lithium ytterbium antimonide LiYbSb (space group No. 62), electron carriers; r2SCAN + SOC (remark: The undoped crystal's own electrons and holes change the coefficient by 10 μV/K or more up to 10²¹ per cm³ at 300 K, up to 10²¹ at 600 K and up to 10²¹ at 900 K, and the second set's often at heavier doping and lower temperature too. Those values hang on the overlap, and on giving electrons and holes the same relaxation time. r2SCAN can close a real gap); Seebeck coefficient at 600 K and a carrier concentration of 1e+18 cm⁻³: -78 μV/K; Seebeck coefficient at 600 K and a carrier concentration of 1e+19 cm⁻³: -77 μV/K; Seebeck coefficient at 600 K and a carrier concentration of 1e+20 cm⁻³: -77 μV/K; Seebeck coefficient at 600 K and a carrier concentration of 1e+21 cm⁻³: -67 μV/K
bismuth copper sulfide Bi5CuS8 (space group No. 5), holes; HSE06 + SOC; Seebeck coefficient at 600 K and a carrier concentration of 1e+18 cm⁻³: -46 μV/K; Seebeck coefficient at 600 K and a carrier concentration of 1e+19 cm⁻³: 350 μV/K; Seebeck coefficient at 600 K and a carrier concentration of 1e+20 cm⁻³: 232 μV/K; Seebeck coefficient at 600 K and a carrier concentration of 1e+21 cm⁻³: 74 μV/K